| Crystal | Space group | Method | Cell volume per atom [A^3/atom] |
|---|---|---|---|
| tetragonal InGeWO$_6$ | P4$_2$nm | r²SCAN+U | 11 |
| triclinic C$_{24}$H$_{31}$KN$_4$O$_{16}$ | P$\bar{1}$ | r²SCAN+rVV10 | 9 |